r2SCAN+rVV10//rev-vdW-DF2 predicts that the reaction Al(CH3)* → Al* + CH3* on Mo(110) (remark: this method puts whole depositions too far uphill) has a reaction energy for separately adsorbed reactants and products of -0.14 eV.
RPBE//rev-vdW-DF2 gives the dissociation of Zn(acac)* into Zn* and acac* on Ru(0001) (acac: acetylacetonate) (remark: this method puts whole depositions too far uphill) a reaction energy for separately adsorbed reactants and products of -0.46 eV.